Calculated properties

compound & symmetry & case & method & remark & ionization energy [eV] \\
\hline
Sc2Se3 & - & sheet & r2SCAN & - & 6.69 \\
Cu2SiSSe2(100) slab & Cmc21, No. 36 & 17.0 Å slab & HSE06 & - & 5.65 \\
CdZnSSe & Pm & (010) surface, 14.1 Å film & r2SCAN & - & 6.01 \\
Ca3SnSe4(110) slab & P4/mmm, No. 123 & 8.8 Å slab & HSE06 & - & 4.21 \\
CaY2Se4 & Imma & (110) surface, 8.7 Å film & r2SCAN+rVV10 & - & 5.40 \\
CdHg3Te4(11-20) slab & R3m, No. 160 & 4.6 Å slab & PBEsol & - & 5.08 \\
Cs2PdH2 & Pnnm & (001) surface, 16.3 Å film & optB88-vdW & - & 3.08 \\
CaIrO4(010) slab & P21/c, No. 14 & 7.7 Å slab & r2SCAN+D3(BJ)-ATM & - & 5.21 \\
RbCuC2(110) slab & P4/mmm, No. 123 & 6.3 Å slab & HSE06 & - & 5.29 \\
CaAuP(11-20) slab & P63/mmc, No. 194 & 8.5 Å slab & AM05 & - & 3.89 \\
CaLa2ZrO6(10-10) slab & R-3, No. 148 & 3.4 Å slab & HISS+SOC & - & 5.85 \\
AsSeCl & P63mc, No. 186 & sheet, 1 monolayer & mTASK & doubtful & 7.04 \\